DFT results

According to r2SCAN+rVV10, Mg+Hf co-substituted rocksalt Al0.75Sc0.25N (cation-site fractions: 8.33% Mg, 8.33% Hf) (σ = 0, single SQS configuration, Al28Sc12Hf4Mg4N48) has a volume per cation site of 19.11 Å³. According to r2SCAN+rVV10, antipolar orthorhombic Pbca HfO2 with cation fractions of 6.25% aluminum and 6.25% tantalum (film constrained in plane to the (001) net of the polar phase, biaxially strained by -2%, own lowest-energy orientation, alloy modeled by one Hf28Al2Ta2O64 SQS) has a volume per cation site of 32.47 Å³ and a mean in-plane stress (positive if tensile) of 1.4 GPa. At the r2SCAN+rVV10 level, wurtzite-phase ZnO in which selenium occupies 2.08% of the anion positions (stress-free Zn48O47Se supercell, coherent polarization reversal via the layered hexagonal structure) shows a volume per cation site (at the transition state) of 22.82 Å³, a c/a ratio (at the transition state) of 1.313 and a calculated band gap (at the transition state) of 1.10 eV. According to r2SCAN+rVV10, Pca2₁ Hf0.5Zr0.5O2 with 12.5% Y on cation sites, compensated by vacancies on 3.12% of O sites ((001) thin film, in-plane biaxial strain +2%, one Hf14Zr14Y4O62 quasirandom supercell, homogeneous ferroelectric switching along the polar/spacer layer-exchange path) has a volume per cation site (at the transition state) of 35.11 Å³ and a calculated band gap (at the transition state) of 4.31 eV. According to r2SCAN+rVV10, wurtzite ZnO containing 41.7 at.% calcium relative to total cations (unstressed, one Zn28Ca20O48 SQS, +P to −P along the lowest unconstrained path located, 48 f.u. switched) has a volume per cation site (at the transition state) of 26.71 Å³, a c/a ratio (at the transition state) of 1.311 and a calculated band gap (at the transition state) of 2.17 eV. According to r2SCAN+rVV10, antipolar Pbca-Hf0.75Zr0.25O2 with 12.5% of the host cations replaced by gallium and 3.12% of the oxygen sites left vacant to compensate (σ = 0, single SQS configuration, Hf21Zr7Ga4O62) has a volume per cation site of 32.59 Å³. At the r2SCAN+rVV10 level, substoichiometric polar Pca2_1 ZrO2 with uncompensated oxygen vacancies occupying 3.12% of the O sublattice (lattice-matched to the (111) plane of the polar phase at 0% biaxial strain, in its own lowest-energy orientation, Zr32O62 supercell) shows a volume per cation site of 33.75 Å³ and a mean in-plane stress (positive if tensile) of -0.2 GPa.